DFT results

clean Rh(111), C atom (bonded to O, and to 3 Rh of the surface) of intact adsorbed CO, at a coverage of 1.01/nm² by r2SCAN ΔSCF on r2SCAN+rVV10 geometries => C 1s binding energy (referenced to the Fermi level, calibrated to one measured line) 285.24 eV
the reaction Ti(N(CH3)2)3(NH2)(Cp)* → Ti(N(CH3)2)3Cp(NH)* + H* on N/Ti-terminated TiN(100) by rev-vdW-DF2 (remark: this method missed its lab check) => barrier height from the adsorbed reactant to the transition state 1.07 eV
the aqueous conversion of [MoO3Cl2(H2O)]²⁻ (distorted octahedral, singlet) to [MoO2Cl2(OH)2]²⁻ (octahedral, singlet), balanced by liquid water by PBE0-D3(BJ)/SMD//B3LYP-D4 with no outer waters (remark: not checked against measurements) => change in standard Gibbs free energy at 25 °C -1.0 kJ mol⁻¹
dissociative electron attachment to gas-phase In(OSiH3) giving SiH3O⁻ and In by PBE0-D3(BJ)//ωB97X-D3(BJ) (remark: not checked against measurements) => thermochemical threshold E_th(0 K) 1.20 eV
H2O2(a) → 2 OH(a) over Cu(111) by r2SCAN+rVV10//rev-vdW-DF2 (remark: not checked against measurements) => reaction energy for separately adsorbed reactants and products -3.82 eV
Al7 Ga1 N8 (space group Cm, monoclinic), Al-site Co (Co_Al), ordered compound, not a random alloy, Wyckoff site 2a, 4 × N at d_avg = 1.90 Å by DD-RSH-CAM (remark: this method missed its lab check on levels) => no-phonon line energy for electron trapping by the defect in charge state 0 3.59 eV, E_rel (e⁻ capture at q = 0) 0.75 eV, mean phonon energy ħω for electron capture at q = 0 89 meV, HR factor S, lower limit (e⁻ capture, charge state 0) 8.4, classical energy barrier to non-radiative electron capture by the defect in charge state 0 2.71 eV, luminescence peak if a centre of charge 0 captures an electron radiatively 2.85 eV
amorphous In-Ga-Zn-O (In:Ga:Zn = 4:1:1), Ga atom (bonded to 4 O; 3.29 Å from the defect) at interstitial H (charge -1; as H on metal; nearest metals In at 1.8 Å, In at 1.9 Å, Zn at 3.1 Å, In at 3.3 Å and Ga at 3.3 Å) by r²SCAN (remark: not checked against measurements; a learned potential made the glass; usually not the lowest form at this charge; without the cell's charged background, about 0.2 eV higher per unit of positive charge; with the core hole its sign may differ) => initial-state contribution to the Ga 1s binding energy shift from the average over Ga atoms in the defect-free film -0.31 eV, ΔE_B(Ga 1s, initial state) with respect to the same site in the defect-free cell -0.01 eV
gaseous BH(NHtBu), name: (tert-butylamido)hydridoboron by ωB97M-V//ωB97X-D3(BJ) (remark: not checked against measurements) => adiabatic ionization energy (AIE) 6.08 eV
wurtzite-type GaN with lutetium substituted on 8.33% of the cation sites, (0001) film, biaxial strain ε = -3%, one quasi-random cation arrangement in a Ga44Lu4N48 cell by r2SCAN+rVV10 (remark: not checked against measurements) => c-axis longitudinal speed of sound under open-circuit conditions 7.75 km s⁻¹
C (space group Fd-3m), Ga on C's site, net spin 2 μB at charge +1 and 1 μB at charge 0 by DD-r2SCAN (remark: such values missed their lab check) => E_em for electron capture at q = +1 (vertical, if radiative) 5.14 eV, Franck-Condon photoionization energy for electron release from charge 0 5.57 eV, vertical excitation energy from the VBM to the defect level, initial charge state +1 0.45 eV
isolated system of one neutral arsenic atom and one neutral tungsten atom, lowest-energy state found, classical scattering from the repulsive branch, as a function of c.m. collision energy by scalar-relativistic LDA (remark: not checked against measurements) => MTCS at 100 eV 4.63 Å², MTCS at 300 eV 2.98 Å², MTCS at 1000 eV 1.69 Å², MTCS at 3000 eV 0.951 Å²
amorphous In-Ga-Zn-O (In:Ga:Zn = 2:1:2), O atom (bonded to 1 Ga and 3 Zn; 2.94 Å from the defect) at interstitial H (charge -1; as H on metal; nearest metals Zn at 1.5 Å, Zn at 1.9 Å, Zn at 2.3 Å, In at 2.7 Å and Zn at 3.3 Å) by HSE06 on r2SCAN geometries (remark: such values missed their lab check; a learned potential made the glass; usually not the lowest form at this charge; includes a lasting rearrangement of the glass) => oxygen-17 quadrupolar coupling C_Q -2.81 MHz
acid hydrolysis of the Si–N bond in the silicon nitride cluster model Si(NHSiH3)2(NH2)-NH2 by H3O⁺ in aqueous solution, explicit solvation by 3 further H2O, 1 mol dm⁻³ etchant, by an associative mechanism by ωB97M-V/C-PCM//B3LYP-D4 (remark: this method missed its lab check; the change with temperature is unreliable; the vibrations don't confirm a saddle; ωB97M-V's Si-N barriers are far below those from measured etch rates) => log10(k_Eyring/s⁻¹) per bond at 80 °C with 1 mol/L etchant 9.3, log10(k_Eyring/s⁻¹) per bond at 160 °C with 1 mol/L etchant 8.9
Bernal-stacked bilayer BN in the parallel Ab Bc configuration, 2 GPa pressure applied perpendicular to the layers, first letter is the lowest site, anion sites in capitals by optB86b-vdW (remark: not checked against measurements) => change in electrostatic potential from the bottom vacuum to the top vacuum 199.0 mV, in-plane rigid-layer mode frequency 44.6 1/cm, rigid-layer LBM frequency 114.4 1/cm, site-averaged interlayer electrostatic potential difference φ_upper − φ_lower 193.0 mV
vitreous HfAl2O5, reaction Al-O + H2O → Al-OH + H-O of one molecule with one Al-O bond, local environment of one typical 1.77 Å bond: 4 O around the attacked Al, 2 Al and 1 Hf around the leaving O, whose remaining bonds make 113° and 142° with that bond by PBE0-D3(BJ) on r2SCAN+rVV10 geometries (remark: a learned potential made the glass; the attacked bond doesn't fully break; a higher saddle may lie on the way) => calculated transition-state band gap at Γ 6.60 eV
amorphous In-Ga-Zn oxide (In:Ga:Zn = 1:1:4), Zn atom (bonded to 4 O; 3.58 Å from the defect) at an O vacancy (charge 0; the missing O was bonded to 1 In and 3 Zn; nearest metals Zn at 1.5 Å, Zn at 1.7 Å, In at 1.9 Å, Zn at 2.5 Å and Zn at 3.6 Å) by r²SCAN (remark: such values missed their lab check; a learned potential made the glass) => ⁶⁷Zn quadrupolar coupling constant C_Q -19.5 MHz, asymmetry η_Q of the quadrupole coupling tensor 0.64